First-principles data

transition-state theory on HSE06-D3(BJ)//r2SCAN+rVV10 with a CCSD(T) cluster correction predicts that the etch step (*O)SiF3 + F(g) → *O• + SiF4(g) (F• breaking the last Si-O back bond, from the Si side; once the site has reacted with 1 HF) on (0001) surface of α-quartz SiO₂ with 9.7 F per nm² (1.44 nm² cell) (remark: this method missed its lab check on barriers; semilocal DFT tends to lower or remove radicals' barriers) has a log10 r (r in s⁻¹ per free site) from the gas phase at 1 Torr, 25 °C of -8.9, a log10 r (r in s⁻¹ per free site) from the gas phase at 1 Torr, 250 °C of -3.4 and a log10 r (r in s⁻¹ per free site) from the gas phase at 1 Torr, 600 °C of -0.4.

transition-state theory on ωB97M-V//r2SCAN+rVV10 predicts that the reaction GeH4(g) + H* → GeH3* + H2(g) (exchange with a surface group; the molecule's Ge atom gives one of its own H atoms to the leaving group, and takes the surface's) at a surface Ge atom on hydrogen-covered germanium (111) surface (1.25 nm² cell) (remark: not checked against measurements) has a log10 r (r in s⁻¹ per free site), from the gas phase at 1 Torr and 300 °C of -13.1, a log10 r (r in s⁻¹ per free site), from the gas phase at 1 Torr and 400 °C of -10.4 and a log10 r (r in s⁻¹ per free site), from the gas phase at 1 Torr and 500 °C of -8.3.